Computed values

[DFT (r2SCAN)] Cs4BiNbCl12 [R-3m]: volume = 33.3 Å³/atom